r2SCAN ΔSCF on HSE06 geometries predicts that an N atom (bonded to 1 H at 1.01 Å, 1 Al at 1.91 Å and 2 Ga at 1.96 to 1.97 Å; bonded to the added H; 6.1 Å into the Al0.25Ga0.75N from the interface at the N face (000-1) of Al0.25Ga0.75N) at interstitial H (charge +1; 5.1 Å into the Al0.25Ga0.75N from the interface at the N face (000-1) of Al0.25Ga0.75N) in a stack of Si3N4 on the polar faces of Al0.25Ga0.75N (remark: atoms' shifts narrowly missed their lab check; one small model of the interface) has a N 1s BE shift (reference: mean line position inside defect-free Al0.25Ga0.75N) of 1.25 eV.
PBEsol ΔSCF on r2SCAN geometries gives a nearest-neighbor C_B–v_B pair in h-BN [P6_3/mmc] (at the measured lattice, charge -2, atom: N with 1 C at 1.28 Å and 1 B at 1.41 Å, 1.3 Å from the defect) (remark: such values missed their lab check) a N 1s core-level shift relative to the perfect crystal of -2.86 eV.
HSE06 ΔSCF on r2SCAN+rVV10 geometries predicts that an N atom (in C4H12NSi; bonded to 2 C and Si) of the adsorbed product of the step SiH2(NEt2)2 → SiH2(NEt2)* + NEt2* on bare Ge(100) slab with p(2×2) dimer buckling (coverage 0.78 per nm²) (remark: not checked against measurements; the product may have lower forms) has a N 1s CLS relative to N bonded to 2 C and one Si in free bis(diethylamino)silane of -0.81 eV.
HSE06 ΔSCF on r2SCAN geometries gives a nearest-neighbor Zr_Al–v_N pair in w-AlN (charge -2, atom: N with 3 Al at 1.85 to 1.88 Å and 1 Zr at 2.22 Å, 2.2 Å from the defect) (remark: such values missed their lab check) a N 1s core-level shift relative to the perfect crystal of -1.40 eV.
PBEsol ΔSCF on r2SCAN+rVV10 geometries predicts that an N atom (in NH; bonded to H, and to O of the surface; accepting an H bond from O) of reacted atomic N (turned into NH (with H from the slab, on O)) on a-Al2O3 with OH coverage of 7.2 nm⁻² (coverage 0.90 per nm²) (remark: not checked against measurements; one small patch, and a learned potential made the glass; the surface is metastable, as it has a lower form; other products may be lower; less sure, as electrons probably drifted into a level that the hole pulls down; about the mean of a spin-split line) has a N 1s binding energy shift relative to N bonded to 3 H in gas-phase NH3 of -0.37 eV.
HSE06 ΔSCF predicts that an N atom (bonded to 2 Si at 1.65 to 1.66 Å with an angle of 142°; 3.3 Å from the defect's centre; 2.1 Å into the amorphous Si3N4 from the interface at the N face (000-1) of GaN) at an N vacancy (charge +1; 5.3 Å into the amorphous Si3N4 from the interface at the N face (000-1) of GaN) in a stack of GaN capped with Si3N4 on its polar surfaces (remark: atoms' shifts narrowly missed their lab check; one small model of the interface; includes a wider rearrangement of the stack; atoms move off their sites; a bond of the stack has broken; includes this model's interface dipole) has a N 1s BE shift (reference: mean line position inside defect-free GaN) of -1.57 eV.
PBEsol ΔSCF on r2SCAN+rVV10 geometries predicts that an N atom (bonded to 2 C and Hf; one of 3 alike) of intact adsorbed Hf(NEt2)4 on am-SiO2 with a surface F concentration of 4.1 at./nm² (coverage 0.69 per nm²) (remark: not checked against measurements; one small patch, and a learned potential made the glass; the surface is metastable, as it has a lower form) has a N 1s binding energy shift with respect to N bonded to 2 C and Hf in gas-phase tetrakis(diethylamido)hafnium of 0.62 eV.
r2SCAN ΔSCF on r2SCAN+rVV10 geometries gives an N atom (in C12H29N3Ta; bonded to C and Ta) of the adsorbed product of the step O-H* + Ta(NtBu)(NEt2)3 → O-Ta(NtBu)(NEt2)2* + HNEt2 on a-HfO2 with OH coverage of 6.7 nm⁻² (coverage 0.84 per nm²) (remark: not checked against measurements; one small patch, and a learned potential made the glass; the product may have lower forms) a core-level N 1s binding-energy shift (relative to N bonded to C and Ta in gaseous Ta(NtBu)(NEt2)3) of -0.70 eV, an initial-state part of the N 1s shift (relative to N bonded to C and Ta in gaseous Ta(NtBu)(NEt2)3) of 0.05 eV and a final-state (screening) part of the N 1s shift (relative to N bonded to C and Ta in gaseous Ta(NtBu)(NEt2)3) of -0.75 eV.
r2SCAN ΔSCF on r2SCAN+rVV10 geometries predicts that an N atom (in C5H16NSi, which has no bond to the surface; bonded to H, 2 C and Si; donating an H bond to O) of reacted SiMe3(NMe2) (turned into C5H16NSi (with H from the slab, with no bond to the surface)) on GaN(0001), with OH on three in four of the top Ga atoms and H2O on the rest (coverage 0.95 per nm²) (remark: not checked against measurements; the slab has an unscreened polarization field; the surface is metastable, as it has a lower form; other products may be lower) has a N 1s CLS (reference: N bonded to 2 C and 1 Si in gaseous TMSDMA) of 2.49 eV, an initial-state term of the nitrogen 1s core-level shift (CLS), taking nitrogen bonded to 2 C and Si in an isolated (CH₃)₃SiN(CH₃)₂ molecule as zero of 3.53 eV and a final-state contribution to the N 1s core-level shift relative to N bonded to 2 C and Si in gas-phase SiMe3(NMe2) of -1.04 eV.
PBEsol ΔSCF on r2SCAN+rVV10 geometries gives an N atom (bonded to 2 C and Ta; N-C 1.45 to 1.47 Å, N-Ta 2.06 Å) of intact adsorbed Ta(NMe2)5 on bare Ir(111) slab (coverage 0.98 per nm²) (remark: not checked against measurements; partly dissociated, with a bond stretched by over 18%) a core-level N 1s binding-energy shift (relative to N bonded to 2 C and Ta in gaseous Ta(NMe2)5, a mean over 5 such atoms, after adding the adsorbate-free surface's work function) of 0.52 eV.
PBEsol ΔSCF on r2SCAN+rVV10 geometries predicts that an N atom (bonded to 2 C and Si, and to Zn of the surface) of intact adsorbed SiMe3(NMe2) on hydroxylated (0001) slab of wurtzite ZnO (bridging OH: 5.6 nm⁻²) (coverage 0.92 per nm²) (remark: not checked against measurements; the slab has an unscreened polarization field; a bond of the surface opens) has a N 1s CLS (reference: N bonded to 2 C and 1 Si in gaseous TMSDMA) of -0.78 eV.
PBEsol ΔSCF on r2SCAN+rVV10 geometries predicts that an N atom (bonded to 2 C and Ta, and to Si of the surface) of intact adsorbed Ta(NMe2)5 on Si(100)-(2×1), with one F on each dimer atom (coverage 0.85 per nm²) (remark: not checked against measurements; at best metastable, as a reacted form is lower) has a core-level N 1s binding-energy shift relative to N bonded to 2 C and Ta in gaseous Ta(NMe2)5, a mean over 5 such atoms of 2.10 eV.
r2SCAN ΔSCF on r2SCAN+rVV10 geometries predicts that an N atom (in C2H8NSi; bonded to 2 C and Si, and to Si of the surface) of reacted SiH3(NMe2) (split into C2H8NSi (on N and Si) and H (on Si)) on clean β-Si3N4(0001) slab (coverage 0.67 per nm²) (remark: not checked against measurements; the surface is metastable, as it has a lower form; other products may be lower) has a core-level N 1s binding-energy shift (relative to N bonded to 2 C and Si in gaseous SiH3(NMe2)) of 1.87 eV, an initial-state part of the N 1s shift (relative to N bonded to 2 C and Si in gaseous SiH3(NMe2)) of 3.45 eV and a final-state (screening) part of the N 1s shift (relative to N bonded to 2 C and Si in gaseous SiH3(NMe2)) of -1.58 eV.